Computed values

polar Pca2₁ phase of ZrO2 with 6.25 cat.% La and 6.25 cat.% Nb, (001) film with εxx = εyy = -2% in the film plane, one Zr28La2Nb2O64 SQS supercell, homogeneous reversal, former spacer layers carrying the polarization afterwards and former polar layers acting as spacers / PBEsol (remark: the same calculation in r2SCAN+rVV10 missed its lab check; real films switch at far lower fields) / intrinsic coercive field from the path's steepest slope (forward): 7.1 MV/cm / intrinsic coercive field from the path's steepest slope (backward): 8.3 MV/cm
polar o-phase ZrO2 (Pca2_1) doped with Mg on 3.12% of cation sites, with 1.56% of the O sites vacant for charge compensation and a further 3.12% vacant uncompensated, zero stress, single Zr31MgO61 SQS cell, homogeneous polarization switching with polar and spacer layers interchanged / PBEsol (remark: the same calculation in r2SCAN+rVV10 missed its lab check; real films switch at far lower fields) / intrinsic coercive field from the path's steepest slope (forward): 7.3 MV/cm / intrinsic coercive field from the path's steepest slope (backward): 3.2 MV/cm
Hf0.5Zr0.5O2 (polar orthorhombic Pca2₁) doped with Ca on 6.25% of the cation sublattice and charge-balanced by vacancies on 3.12% of O sites, (111) film with εxx = εyy = 0% in the film plane, one Hf15Zr15Ca2O62 SQS supercell, homogeneous reversal, former spacer layers carrying the polarization afterwards and former polar layers acting as spacers / PBEsol (remark: the same calculation in r2SCAN+rVV10 missed its lab check; real films switch at far lower fields) / intrinsic coercive field from the path's steepest slope (forward): 7.8 MV/cm / intrinsic coercive field from the path's steepest slope (backward): 3.4 MV/cm
polar Pca2₁ phase of HfO2 with 3.12 cat.% Sr and 3.12 cat.% W, zero stress, single Hf30SrWO64 SQS cell, homogeneous polarization switching with polar and spacer layers interchanged / PBEsol (remark: the same calculation in r2SCAN+rVV10 missed its lab check; another path to the same state is lower; real films switch at far lower fields) / intrinsic coercive field from the path's steepest slope (forward): 11.9 MV/cm / intrinsic coercive field from the path's steepest slope (backward): 12.2 MV/cm
wurtzite ZnO with Ga on 12.5% of the cation sites and compensating vacancies on 6.25% of the cation sites, stress-free, one quasi-random Zn39Ga6O48 cell, uniform polarization reversal through the layered hexagonal structure / r2SCAN+rVV10 (remark: this method missed its lab check; real films switch at far lower fields) / intrinsic coercive field from the path's steepest slope (forward): 12.3 MV/cm / intrinsic coercive field from the path's steepest slope (backward): 10.5 MV/cm
polar orthorhombic (Pca21) HfO2 with N on 3.12% of the anion sites and H on 3.12% of the anion sites, stress-free, Hf32O60N2H2 cell, uniform polarization reversal with the polar and spacer layers swapping roles / r²SCAN (remark: the same calculation in r2SCAN+rVV10 missed its lab check; another path to the same state is lower; real films switch at far lower fields) / intrinsic coercive field from the path's steepest slope (forward): 20.8 MV/cm / intrinsic coercive field from the path's steepest slope (backward): 13.5 MV/cm
Sn-alloyed polar Pca2₁ Hf0.5Zr0.5O2 with Sn on 6.25% of cation sites, (001) film with εxx = εyy = +2% in the film plane, one Hf15Zr15Sn2O64 SQS supercell, homogeneous reversal, former spacer layers carrying the polarization afterwards and former polar layers acting as spacers / PBEsol (remark: the same calculation in r2SCAN+rVV10 missed its lab check; real films switch at far lower fields) / intrinsic coercive field from the path's steepest slope (forward): 27.8 MV/cm / intrinsic coercive field from the path's steepest slope (backward): 32.5 MV/cm
wurtzite ZnO with Ge on 4.17% of the cation sites and compensating vacancies on 4.17% of the cation sites, stress-free, one quasi-random Zn44Ge2O48 cell, uniform polarization reversal through the layered hexagonal structure / LDA (remark: the same calculation in r2SCAN+rVV10 missed its lab check; real films switch at far lower fields) / intrinsic coercive field from the path's steepest slope (forward): 15.7 MV/cm / intrinsic coercive field from the path's steepest slope (backward): 15.7 MV/cm
wurtzite GaN with 16.7% Mg and 16.7% Zr on the cation sublattice, Ga32Mg8Zr8N48 SQS (one configuration), (0001) film strained biaxially by 0%, homogeneous +P to -P or reverse switching through the layered hexagonal structure / r2SCAN+rVV10 (remark: this method missed its lab check; real films switch at far lower fields) / intrinsic coercive field from the path's steepest slope (forward): 27.2 MV/cm / intrinsic coercive field from the path's steepest slope (backward): 27.3 MV/cm
noncentrosymmetric orthorhombic Pca2₁ polymorph of Hf0.5Zr0.5O2, (011) film with εxx = εyy = 0% in the film plane, one Hf16Zr16O64 SQS supercell, homogeneous reversal, former spacer layers carrying the polarization afterwards and former polar layers acting as spacers / LDA (remark: the same calculation in r2SCAN+rVV10 missed its lab check; real films switch at far lower fields) / intrinsic coercive field from the path's steepest slope (forward): 14.5 MV/cm / intrinsic coercive field from the path's steepest slope (backward): 14.5 MV/cm
wurtzite GaN with 25% Mg and 25% Ge on the cation sublattice, zero external stress, single Ga24Mg12Ge12N48 SQS cell, concerted ferroelectric switching via layered hexagonal geometry / r²SCAN (remark: the same calculation in r2SCAN+rVV10 missed its lab check; real films switch at far lower fields) / intrinsic coercive field from the path's steepest slope (forward): 39.6 MV/cm / intrinsic coercive field from the path's steepest slope (backward): 38.2 MV/cm
HfO2 (polar orthorhombic Pca2₁) doped with In on 6.25% of the cation sublattice and charge-balanced by vacancies on 1.56% of O sites, (111)-oriented film at +2% epitaxial strain, biaxial, one Hf30In2O63 special quasirandom structure, uniform switching through the Pbcm phase, oxygen ions passing through the cation planes / LDA (remark: the same calculation in r2SCAN+rVV10 missed its lab check; real films switch at far lower fields) / intrinsic coercive field from the path's steepest slope (forward): 20.0 MV/cm / intrinsic coercive field from the path's steepest slope (backward): 21.1 MV/cm
polar o-Hf0.5Zr0.5O2 co-doped with cation-site Sc (3.12%) and anion-site H (1.56%), zero stress, single Zr16Hf15ScO63H SQS cell, homogeneous polarization switching with polar and spacer layers interchanged / r²SCAN (remark: the same calculation in r2SCAN+rVV10 missed its lab check; another path to the same state is lower; real films switch at far lower fields) / intrinsic coercive field from the path's steepest slope (forward): 14.7 MV/cm / intrinsic coercive field from the path's steepest slope (backward): 13.1 MV/cm
polar Pca2₁ phase of HfO2 with 6.25 cat.% Al and 3.12 cat.% W, zero stress, single Hf29Al2WO64 SQS cell, homogeneous polarization switching with polar and spacer layers interchanged / r²SCAN (remark: the same calculation in r2SCAN+rVV10 missed its lab check; real films switch at far lower fields) / intrinsic coercive field from the path's steepest slope (forward): 12.3 MV/cm / intrinsic coercive field from the path's steepest slope (backward): 16.1 MV/cm
Hf0.5Zr0.5O2 (polar orthorhombic Pca2₁) doped with Zn on 3.12% of the cation sublattice and charge-balanced by vacancies on 1.56% of O sites, (111) film with εxx = εyy = -2% in the film plane, one Zr16Hf15ZnO63 SQS supercell, homogeneous reversal, former spacer layers carrying the polarization afterwards and former polar layers acting as spacers / PBEsol (remark: the same calculation in r2SCAN+rVV10 missed its lab check; real films switch at far lower fields) / intrinsic coercive field from the path's steepest slope (forward): 9.3 MV/cm / intrinsic coercive field from the path's steepest slope (backward): 5.5 MV/cm
polar orthorhombic (Pca21) HfO2 with Y on 9.38% of the cation sites and V on 9.38% of the cation sites, stress-free, one quasi-random Hf26Y3V3O64 cell, uniform polarization reversal with the polar and spacer layers swapping roles / PBEsol (remark: the same calculation in r2SCAN+rVV10 missed its lab check; another path to the same state is lower; real films switch at far lower fields) / intrinsic coercive field from the path's steepest slope (forward): 9.9 MV/cm / intrinsic coercive field from the path's steepest slope (backward): 7.5 MV/cm
polar orthorhombic (Pca21) Hf0.75Zr0.25O2 with Ca on 6.25% of the cation sites and compensating vacancies on 3.12% of the O sites, stress-free, one quasi-random Hf23Zr7Ca2O62 cell, uniform polarization reversal with oxygen crossing the cation planes, through Pbcm / PBEsol (remark: the same calculation in r2SCAN+rVV10 missed its lab check; real films switch at far lower fields) / intrinsic coercive field from the path's steepest slope (forward): 18.8 MV/cm / intrinsic coercive field from the path's steepest slope (backward): 18.8 MV/cm
wurtzite AlN with 8.33% Zn and 8.33% Hf on the cation sublattice, Al40Zn4Hf4N48 SQS (one configuration), (0001) film strained biaxially by +2%, homogeneous +P to -P or reverse switching through the layered hexagonal structure / PBEsol (remark: the same calculation in r2SCAN+rVV10 missed its lab check; real films switch at far lower fields) / intrinsic coercive field from the path's steepest slope (forward): 20.1 MV/cm / intrinsic coercive field from the path's steepest slope (backward): 20.2 MV/cm
polar Pca2₁ phase of HfO2 with 3.12 cat.% Si and 3.12 cat.% Ce, cell relaxed to zero stress, single Hf30SiCeO64 SQS, all units switched together via the tetragonal structure / PBEsol (remark: the same calculation in r2SCAN+rVV10 missed its lab check; the tetragonal structure is distorted; real films switch at far lower fields) / intrinsic coercive field from the path's steepest slope (forward): 13.7 MV/cm / intrinsic coercive field from the path's steepest slope (backward): 12.7 MV/cm
polar orthorhombic (Pca21) HfO2 with Sr on 3.12% of the cation sites and compensating vacancies on 1.56% of the O sites, (001) film at +2% biaxial strain, one quasi-random Hf31SrO63 cell, uniform polarization reversal with oxygen crossing the cation planes, through Pbcm / PBEsol (remark: the same calculation in r2SCAN+rVV10 missed its lab check; real films switch at far lower fields) / intrinsic coercive field from the path's steepest slope (forward): 17.4 MV/cm / intrinsic coercive field from the path's steepest slope (backward): 17.4 MV/cm
polar orthorhombic (Pca21) Hf0.5Zr0.5O2 with Ga on 3.12% of the cation sites and P on 3.12% of the cation sites, stress-free, one quasi-random Hf15Zr15GaPO64 cell, uniform polarization reversal with oxygen crossing the cation planes, through Pbcm / PBEsol (remark: the same calculation in r2SCAN+rVV10 missed its lab check; real films switch at far lower fields) / intrinsic coercive field from the path's steepest slope (forward): 31.7 MV/cm / intrinsic coercive field from the path's steepest slope (backward): 32.2 MV/cm
ZrO2 (polar orthorhombic Pca2₁) doped with Be on 3.12% of the cation sublattice and charge-balanced by vacancies on 1.56% of O sites, (001)-oriented film at 0% epitaxial strain, biaxial, one Zr31BeO63 special quasirandom structure, uniform switching through the Pbcm phase, oxygen ions passing through the cation planes / r²SCAN (remark: the same calculation in r2SCAN+rVV10 missed its lab check; real films switch at far lower fields) / intrinsic coercive field from the path's steepest slope (forward): 22.8 MV/cm / intrinsic coercive field from the path's steepest slope (backward): 14.0 MV/cm
Se-substituted polar orthorhombic ZrO2 (Pca2_1) with Se on 3.12% of the anion sites, homogeneous switching, Pca2_1 → Pbcm → Pca2_1 with O crossing the cation planes, stress-free Zr32O62Se2 cell / r2SCAN+rVV10 (remark: this method missed its lab check; real films switch at far lower fields) / intrinsic coercive field from the path's steepest slope (forward): 9.8 MV/cm / intrinsic coercive field from the path's steepest slope (backward): 9.8 MV/cm
polar Pca2₁ phase of Hf0.5Zr0.5O2 with 6.25 cat.% La and 3.12 cat.% W, zero stress, single Zr15Hf14La2WO64 SQS cell, homogeneous polarization switching with polar and spacer layers interchanged / LDA (remark: the same calculation in r2SCAN+rVV10 missed its lab check; real films switch at far lower fields) / intrinsic coercive field from the path's steepest slope (forward): 10.1 MV/cm / intrinsic coercive field from the path's steepest slope (backward): 9.6 MV/cm